formula  space group  system  theory  Voronoi spin population of the atom [electrons]
diamond cubic Si  Fd-3m, #227  complex of a substitutional Te dopant and a single vacancy, charge +1, spin 1/2, about Cs symmetry, nucleus: Si with 4 Si at 2.35 to 2.36 Å, 5.91 Å from the atom with the most spin, mean of 2 alike  r2SCAN on HSE06 geometries  0.016